Calculated properties

compound, system, functional, remark, change in the site-averaged binding-energy spacing ΔEB(O 1s − In 3d) on going from crystalline In2O3 to the sample [eV], "Δ[EB(O 1s) − EB(Ga 2p)] (mean binding energies, relative to crystalline β-Ga2O3) [eV]", change in the site-averaged binding-energy spacing ΔEB(O 1s − Zn 2p) on going from crystalline ZnO to the sample [eV]
low-density amorphous structure of InGaZnO4 at 5.53 grams per cubic centimetre, pristine structure from quench run 5, LAK ΔSCF on r2SCAN geometries, such values missed their lab check; a learned potential made the glass, 0.29, -0.18, -0.24